Simulation summary

magnesium zinc beryllium oxide (MgZnBe6O8) in I-4m2, (116) surface | r²SCAN | specific surface energy 1.72 J/m2
thorium indium oxide (Th6In2O) in Fm-3m, (111) surface | r²SCAN | specific surface energy 0.89 J/m2